DFT results

DFT-r2SCAN gives the (1 0 1̄) surface plane of Ca₄GaNbO₈ in P2₁/c (terminated by Ca over O) a tensile surface stress τ averaged over in-plane directions of 0.8 N/m.